- rhombohedral Ir3Rb2O8 [R-3m, rhombohedral]: r²SCAN theoretical band-gap energy 0.00 eV
- tetragonal Pd5MnSi [P4/mmm, tetragonal]: r²SCAN (remark: the magnetic order is undecided) largest local moment 4.19 μ_B, spontaneous magnetization 0.47 T, modulus of the electron spin polarization P(EF) 13 %, energy of the lowest non-ferromagnetic order relative to the ferromagnetic state -2 meV per magnetic atom
- rhombohedral AlSc15Mg8O32 [R-3m, rhombohedral], compare: mixture: LDA against the same mixture relaxed again LDA decomposition energy (compound minus competing-phase mixture) 60 meV per atom
- orthorhombic Sn11RhO24 [Pmmm, orthorhombic]: r²SCAN volume per atom 12.0 Å³/atom
- (110)-oriented zincblende aluminium antimonide surface: the study of adsorption in HSE06+D4 (starting from r²SCAN+rVV10's structures) adsorption energy ΔE_C calculated with HSE06+D4 4.08 eV
- ZnTeO4 [P21/c]: HSE theoretical band-gap energy 2.51 eV
- Y2RuAg [P4/mmm]: r²SCAN formation energy -0.40 eV per atom
- tetragonal ZrHf7O16 [I-4m2, tetragonal]: HSE theoretical band-gap energy 6.23 eV
- monoclinic CdAg2SiSeS3 [Cm, monoclinic]: HSE net magnetization 0.00 Bohr magnetons per atom
- Cu3PSe2S2 [Pmn21], B on P's site: r²SCAN, against HSE06's band edges acceptor ionization energy 0.09 eV, ionization energy of the deepest defect level, measured from the nearer band edge 0.35 eV, defect luminescence band maximum 1.19 eV, classical capture barrier 9.39 eV
- Co3S4 [Fd-3m], interstitial As: r²SCAN (remark: with one Co atom pushed out of its site, may include the filling of a band, with the framework broken) binding energy (BE) of one additional As atom -2.29 eV
- orthorhombic WTaKO6 [Ima2, orthorhombic]: DD-r²SCANH with spin-orbit coupling theoretical band-gap energy 5.61 eV
- monoclinic Ag4K2Se3 [C2/m, monoclinic]: r²SCAN theoretical band-gap energy 0.23 eV
- tetragonal Heusler SnFeRh2: r²SCAN formation energy -0.38 eV per atom
- rhombohedral Sn4AuRh2 [R-3m, rhombohedral]: r²SCAN bulk modulus B 113 GPa
- tetragonal InZr8 [I4/mmm, tetragonal]: r²SCAN+rVV10 theoretical band-gap energy 0.00 eV
- cubic Mg2Ge3O8 [P4_332, cubic]: HSE theoretical minimum direct energy gap 5.36 eV, theoretical Eg (with SOC) 5.32 eV
- tetragonal Al2GeSe [I-42d, tetragonal]: r²SCAN electron density-of-states effective mass 0.61 m₀, DOS effective mass md* for holes 2.10 m₀, closest approach in energy of the next band to the lowest conduction band in the vicinity of the CBM 0.00 eV, effective electron mass mn* in the direction of lowest mass 0.36 m₀, heaviest principal electron mass 0.45 m₀, splitting between the spin-up and spin-down conduction band minima 0.00 eV
- nitrate of potash phase II: r²SCAN+rVV10 theoretical band-gap energy 3.45 eV
- tetragonal RuCu2O5 [I4mm, tetragonal]: r²SCAN+U+rVV10 volume per atom 15.9 Å³/atom
- Cr3Si-type Nb3Si, S_i: r²SCAN (remark: with the framework broken) binding energy (BE) of one additional S atom -0.78 eV
- tetragonal Be2SeS [P-4m2, tetragonal]: r²SCAN+rVV10 G 63 GPa, E 154 GPa
- rhombohedral Ti4YLa3O14 [R-3m, rhombohedral]: G0W0 from r²SCAN smallest vertical quasi-particle gap at the G₀W₀ level with an r²SCAN reference 4.74 eV, energy of the minimum direct gap above Eg in r²SCAN-based G₀W₀ 0.00 eV
- A-site-ordered perovskite Fe4Cu3SrO12: r²SCAN formation energy -1.44 eV per atom
- (110)-oriented cubic iron mononitride surface [F-43m, cubic]: r²SCAN surface energy per unit area 1.72 J m⁻²
- Rb2MgGeTe4 [I-42m]: r²SCAN net magnetization 0.00 Bohr magnetons per atom
- trigonal Bi2Pb5Te8 [P-3m1, trigonal]: DD-RSH-CAM theoretical band gap energy Eg from DD-RSH-CAM 0.85 eV
- InGa2AlO6 [C2/c], interstitial Co: the study of a defect (r²SCAN, against HSE06's band edges) E_form (mid-gap Fermi level, growth conditions favoring the defect) 1.32 eV, energy to form the interstitial from its elemental reservoir at a mid-gap Fermi level 1.32 eV
- tetragonal ZnFe [P4/mmm, tetragonal]: r²SCAN largest local moment 2.73 μ_B, spontaneous magnetization 1.17 T, modulus of the electron spin polarization P(EF) 38 %, energy of the lowest non-ferromagnetic order relative to the ferromagnetic state 49 meV per magnetic atom
- BeSiP2 [I-42d]: r²SCAN total (electronic + ionic) dielectric constant ε0 for screening of a point charge 9.8
- tetragonal Zr2YN3 [I4/mmm, tetragonal]: GGA-PBEsol volume per atom 12.5 Å³/atom
- CuAu-ordered GaInSb2: r²SCAN+rVV10 theoretical density 5.63 g/cm3, formation energy with respect to competing phases 18 meV per atom, energy of cohesion 2.99 eV per atom